## InGaZnO4 (amorphous, low density, 5.24 g/cm³), O atom (bonded to 3 In and 1 Zn; 3.27 Å from the defect) at interstitial H (charge +1; as a hydroxyl; nearest metals In at 2.6 Å, In at 2.7 Å, In at 2.7 Å, Zn at 2.7 Å and Zn at 3.6 Å)
HSE06 on r2SCAN geometries results
remark: such values missed their lab check; a learned potential made the glass
¹⁷O quadrupolar coupling constant C_Q: -2.30 MHz

## a free-standing (112) film of 8 cation layers cut from tetragonal (P42/nmc) ZrO2, indexed on a 3.6 × 3.6 × 5.2 Å cell, with 1 H2O taken up on each face per 37 Å² cell
one-shot HSE06 on r2SCAN+rVV10 orbitals and geometries results
remark: this method missed its lab check; it may have no barrier to the lower form; sensitive to the arrangement of H; only metastable; the k-mesh can miss a band edge
ionisation energy from the bulk band edge (mean of both faces): 8.39 eV

## ZB InP, gold at the indium position, N↑ − N↓ equivalent to 2 μB at q = 0 and 1 μB at q = -1
DD-r2SCAN results
remark: the spin is unsure; such barriers missed their lab check, and real ones can be far lower
Marcus barrier for electron capture in charge state 0: 1.21 eV
Marcus hole-capture barrier, q = -1: 0.30 eV

## the gas-phase dissociative ionization e⁻ + VO(NH2)2 → V(NH2)2 + O⁺ + 2 e⁻
B2GP-PLYP-D3(BJ)//ωB97X-D3(BJ) results
remark: not checked against measurements
0 K thermochemical threshold energy: 20.64 eV

## (0001)-oriented β-Si3N4 with 6.0 NH2 and 6.0 NH surface species per nm², band of the symmetric N-H stretch of hydrogen-bonded NH2 bonded to N (one mode per cell) at the reacting site after the step N-MoF5* + N2H4 → N-MoF4(NHNH2)* + HF (earlier: MoF6 binds at N-H and loses F as HF; one surface proton had also moved), 1.5 nm² surface cell
r2SCAN+rVV10 results
remark: such values missed their lab check in r2SCAN+rVV10; the product may have lower forms
harmonic wavenumber: 3397 1/cm
harmonic wavenumber after deuteration (H → D): 2451 1/cm

## cubic diamond (C), substitutional erbium, -1 charge state, 1 × 10²⁰ defects per cm³, excluding phonon scattering by free carriers
PBEsol (partly with r2SCAN force constants) + T-matrix and Boltzmann transport results
remark: the same calculation in r2SCAN missed its lab check on dopants that give free carriers; from a small supercell, whose images affect the defect strongly
defect contribution to the mean phonon scattering rate at 4 THz: 21 ns⁻¹
defect contribution to the mean phonon scattering rate at 6 THz: 20 ns⁻¹
defect contribution to the mean phonon scattering rate at 8 THz: 35 ns⁻¹
defect contribution to the mean phonon scattering rate at 12 THz: 100 ns⁻¹
defect contribution to the mean phonon scattering rate at 16 THz: 190 ns⁻¹
defect contribution to the mean phonon scattering rate at 24 THz: 140 ns⁻¹

## polar orthorhombic (Pca21) HfO2 with Al on 6.25% of the cation sites and compensating vacancies on 1.56% of the O sites, with the dopants filling adjacent cation planes in turn, normal to the polar phase's b axis, stress-free, Hf30Al2O63 cell, uniform polarization reversal through the tetragonal structure
HSE06 on r2SCAN+rVV10 geometries results
remark: not checked against measurements
barrier height for polarization switching: 29.3 meV per formula unit

## Al(CH2CHCH2)(C2H5)(ads) → Al(CH2CHCH2)(ads) + C2H5(ads) on mixed-terminated (Al/Ni) NiAl(110)
RPBE//rev-vdW-DF2 results
remark: this method puts whole depositions too far uphill
reaction energy with each species adsorbed separately: 0.41 eV